Simulation summary

We ran r2SCAN on Rb5F6 (C2/m) and found that its calculated band gap is 0.0 eV.